First-principles data

| Compound | Space group | Theory | Remark | Highest-frequency Γ mode without LO–TO splitting [cm^-1] |
|---|---|---|---|---|
| Nb2RuSi2 | P4/mbm | PET-MAD-S 1.6 (machine-learned potential) | without LO-TO splitting | 456 |
| Ta8Nb | I4/mmm | MACE-MPA-0 (machine-learned potential) | without LO-TO splitting | 160 |
| Ni-Cu-Al compound Ni2Cu2Al3 | R3m | GGA-PBEsol | without LO-TO splitting | 372 |
| BaY2O2 | I4/mmm | SevenNet-0 (machine-learned potential) | doubtful: it relaxed to a cell whose proportions differ from the given one's by over 8%; without LO-TO splitting | 427 |
| ordered CoGa0.2Al0.8 | P4/mmm | GGA-PBEsol | without LO-TO splitting | 414 |
| ScZrSnC | P63mc | PET-OMat-S (machine-learned potential) | without LO-TO splitting | 503 |
| Ba2Ir2BGe2 | C2/m | GGA-PBEsol | without LO-TO splitting | 868 |
| zirconium cobalt carbide ZrCoC | P-62m | SevenNet-0 (machine-learned potential) | without LO-TO splitting | 373 |